Computed values

Crystal; Space group; Functional; Result
K4NaU3O12; Im-3m; DFT (r2SCAN); "Drude plasma energy ħΩ_p 0.52 eV; root-mean-square Fermi velocity 0.47 ×10⁵ m/s; figure of merit ρ0λ 102 ×10⁻¹⁶ Ω m²; current spin polarization -100 %"
Ti₅Nb₅As₆; Amm2; DFT (r2SCAN); "Drude plasma energy ħΩ_p 1.66 eV; root-mean-square Fermi velocity 1.66 ×10⁵ m/s; figure of merit ρ0λ 32.3 ×10⁻¹⁶ Ω m²; minimum unscreened plasma frequency 1.57 eV; plasma frequency along the direction where it is highest 1.74 eV; resistivity scaling figure of merit ρλ for the best axis 30.1 ×10⁻¹⁶ Ω m²"
YMg₄Cu; Pmma; DFT (r2SCAN); "Drude plasma energy ħΩ_p 3.88 eV; root-mean-square Fermi velocity 5.03 ×10⁵ m/s; figure of merit ρ0λ 17.8 ×10⁻¹⁶ Ω m²; minimum unscreened plasma frequency 3.03 eV; plasma frequency along the direction where it is highest 4.73 eV; resistivity scaling figure of merit ρλ for the best axis 13.5 ×10⁻¹⁶ Ω m²"
Sr₈Ag₂Al; Cm; DFT (r2SCAN); "Drude plasma energy ħΩ_p 1.76 eV; root-mean-square Fermi velocity 2.68 ×10⁵ m/s; figure of merit ρ0λ 45.2 ×10⁻¹⁶ Ω m²; minimum unscreened plasma frequency 1.53 eV; plasma frequency along the direction where it is highest 1.87 eV; resistivity scaling figure of merit ρλ for the best axis 39.2 ×10⁻¹⁶ Ω m²"
Sc₃Mg₂Ag₄; P-3m1; DFT (r2SCAN); "Drude plasma energy ħΩ_p 3.34 eV; root-mean-square Fermi velocity 3.29 ×10⁵ m/s; figure of merit ρ0λ 15.9 ×10⁻¹⁶ Ω m²; minimum unscreened plasma frequency 3.31 eV; plasma frequency along the direction where it is highest 3.41 eV; resistivity scaling figure of merit ρλ for the best axis 15.9 ×10⁻¹⁶ Ω m²"
tungsten digermanide (WGe₂); I4/mmm; DFT (r2SCAN); "Drude plasma energy ħΩ_p 2.91 eV; root-mean-square Fermi velocity 5.21 ×10⁵ m/s; figure of merit ρ0λ 35.9 ×10⁻¹⁶ Ω m²; minimum unscreened plasma frequency 2.64 eV; plasma frequency along the direction where it is highest 3.39 eV; resistivity scaling figure of merit ρλ for the best axis 28.4 ×10⁻¹⁶ Ω m²"
La₂ZnInSe₅; Cmc2₁; r2SCAN+rVV10; "Drude plasma energy ħΩ_p 1.85 eV; root-mean-square Fermi velocity 2.98 ×10⁵ m/s; figure of merit ρ0λ 45.3 ×10⁻¹⁶ Ω m²; minimum unscreened plasma frequency 1.65 eV; plasma frequency along the direction where it is highest 2.11 eV; resistivity scaling figure of merit ρλ for the best axis 37.0 ×10⁻¹⁶ Ω m²"
Nb₄CS₅; C2/m; DFT (r2SCAN); "Drude plasma energy ħΩ_p 2.69 eV; root-mean-square Fermi velocity 5.01 ×10⁵ m/s; figure of merit ρ0λ 35.6 ×10⁻¹⁶ Ω m²; minimum unscreened plasma frequency 0.71 eV; plasma frequency along the direction where it is highest 4.41 eV; resistivity scaling figure of merit ρλ for the best axis 14.0 ×10⁻¹⁶ Ω m²"
Sc₆Rh₇Ga₁₆; Fm-3m; DFT (r2SCAN); "Drude plasma energy ħΩ_p 1.76 eV; root-mean-square Fermi velocity 1.89 ×10⁵ m/s; figure of merit ρ0λ 40.2 ×10⁻¹⁶ Ω m²"
Ba₂Ag₂Sn; C2/c; DFT (r2SCAN); "Drude plasma energy ħΩ_p 0.90 eV; root-mean-square Fermi velocity 3.21 ×10⁵ m/s; figure of merit ρ0λ 219 ×10⁻¹⁶ Ω m²; minimum unscreened plasma frequency 0.68 eV; plasma frequency along the direction where it is highest 1.17 eV; resistivity scaling figure of merit ρλ for the best axis 144 ×10⁻¹⁶ Ω m²"
La₂Pd₂Pt₆Sb; Amm2; DFT (r2SCAN); "Drude plasma energy ħΩ_p 3.36 eV; root-mean-square Fermi velocity 4.41 ×10⁵ m/s; figure of merit ρ0λ 20.3 ×10⁻¹⁶ Ω m²; minimum unscreened plasma frequency 2.34 eV; plasma frequency along the direction where it is highest 4.08 eV; resistivity scaling figure of merit ρλ for the best axis 14.2 ×10⁻¹⁶ Ω m²"
Cu₂MgGaS₄; I-42m; DFT (r2SCAN); "Drude plasma energy ħΩ_p 2.30 eV; root-mean-square Fermi velocity 2.46 ×10⁵ m/s; figure of merit ρ0λ 25.6 ×10⁻¹⁶ Ω m²; minimum unscreened plasma frequency 1.80 eV; plasma frequency along the direction where it is highest 2.52 eV; resistivity scaling figure of merit ρλ for the best axis 21.9 ×10⁻¹⁶ Ω m²"